Calculated properties

AuPt$_4$Pd in No. 123 by r2SCAN meta-GGA → imaginary dielectric function ε$_2$ (interband only) at 3 eV 11, imaginary dielectric function ε$_2$ (interband only) at 5 eV 4.5